DFT results

α-cristobalite SiO<sub>2</sub>(101) surface with 4.9 single silanol groups/nm², reaction O-SiH2Me* + NH3 → O-SiHMe(NH2)* + H2 (co-reactant's ligand exchange; following O-H* + SiH3Me → O-SiH2Me* + H2; the grafted Si is bonded to one O of the surface), 1.63 nm² supercell by r2SCAN+rVV10 (remark: charges from the smooth valence density) => transition-state Bader charge of the reacting oxygen atom -1.47 e, transition-state Bader charge of the reacting silicon atom 2.90 e, transition-state Bader charge of the reacting nitrogen atom -1.54 e
bare Pt(111), reaction OH* → O* + H* (ligand's decomposition on a metal; following H2O → OH* + H), 1.07 nm² cell by r2SCAN+rVV10 (remark: its electronic state is in doubt) => transition-state Bader charge of the reacting O atom -0.71 e, transition-state Bader charge of the reacting H atom 0.19 e
pristine α-Al<sub>2</sub>O<sub>3</sub>(0001), etch step COF2(g) → COF (on 1 Al and 1 O) + F (on 1 Al), with the surface's Al-Al, Al-O and Al-O parted (COF2 breaking its C-F bond), 1.37 nm² surface cell by r2SCAN+rVV10 (remark: charges from the smooth valence density) => transition-state Bader charge q of the reacting oxygen atom -1.54 e, transition-state Bader charge q of the reacting aluminum atom 2.48 e, transition-state Bader charge q of the reacting carbon atom 2.30 e, transition-state Bader charge q of the reacting fluorine atom -0.66 e